Simulation summary

trigonal ZrTiMo₂Mg₂C₂ (space group No. 156), (2+2) SL | PBEsol | volume per atom: 15.3 Å^3/atom
ZrTiAl6 (space group I4mm), 1 + 1 superlattice | r²SCAN | enthalpy of formation: -0.48 eV per atom
Hf6SnGeN2 (space group Amm2), 1 + 1 superlattice | r²SCAN | mean Sn–neighbor distance (8 nearest neighbors): 2.906 Å
hexagonal CaRu₂Ni₃ (space group No. 191) | r²SCAN | electronic DOS in a window of about ±0.4 eV centered on the Fermi energy: 0.939 states/eV per atom | spin polarisation in the vicinity of the Fermi level: -32.11 % | maximum local spin moment: 1.483 Bohr magnetons
tetragonal TaVSi₄ (space group No. 129), (2+2) SL | WC | electronic DOS in a window of about ±0.4 eV centered on the Fermi energy: 0.371 states/eV per atom
tetragonal CrHfC₂ (space group No. 141) | LDA | magnetic moment: 0.22 μB per atom
orthorhombic Ti₂Cu₅Ni₅ (space group No. 47), (1+1) SL | r2SCAN+rVV10 | electronic DOS in a window of about ±0.4 eV centered on the Fermi energy: 0.525 states/eV per atom
tetragonal indium vanadate (InVO₄) (space group No. 88) | HSE06+BSE | binding energy E_bind of the lowest momentum-direct exciton: 0.509 eV | reflectance R at λ = 589 nm: 17.41 % | index of refraction n for 589 nm light: 2.432